[AM05] TaSn₂SSe₅ in P3m1, neutral missing Se atom (site 4 of 5), 36-atom simulation cell: electronic DOS in a window of about ±0.4 eV centered on the Fermi energy = 0.274 states/eV per atom